HSEsol run on Al6 As3 Ga12 N13 O2 (space group Cm), near configuration finished: density of electronic states g(E) within roughly 0.4 eV on either side of the Fermi level = 0.063 states/eV per atom